First-principles data

With HISS, we obtain for interstitial H near the a-HfO2/a-In3GaZn2O8 interface (3.0 Å from interface 1 in a-In3GaZn2O8, bonded to 1 O for q = +1 and to 1 Ga + 1 In for q = -1) (remark: one site in one model; shallow levels aren't counted) a charge state stable throughout the band gap of amorphous In3GaZn2O8 of 1 e. Calculations on aluminum on the indium site with added hydrogen near the interface of a-Al2O3 on a-In3GaZn2O8 (d_int = 6.6 Å (in a-In3GaZn2O8, from interface #1)) with r2SCAN (remark: one site in one model; shallow levels aren't counted) yield a charge state stable throughout the band gap of amorphous In3GaZn2O8 of 1 e.